At the r²SCAN level, monoclinic V2Ni4Cu3 (space group C2/m, #12) (remark: the magnetic order is undecided) shows a net spin moment of 0.00 μB per atom. At the r2SCAN+U level, triclinic LiVO(PO4) (space group P-1, #2) shows a net spin moment of 0.00 μB per atom.